Computed values

[DFT-LDA] GaNiF6 (space group R-3), Cd_Ga defect, substituted fraction x = 1/4 (remark: doubtful: it includes the strain energy of another functional's geometry): energy of substitution = 3.02 eV
[HSE12] Sc3SiC (space group Pm-3m): Poisson's ratio (Voigt–Reuss–Hill average) = 0.170
[GGA-PBEsol] Sn2GeSi2C (space group Cm): cell volume per atom = 20.5 Å³ per atom
[DFT-LDA] (11-20)-oriented CuO2Br surface (space group R-3m), film thickness 6.3 Å: theoretical electronic band gap = 0.00 eV